Calculations on PbTiGeO₅ (C2/c) with MS2 yield a hole mass (harmonic mean over directions) of 0.832 m_e.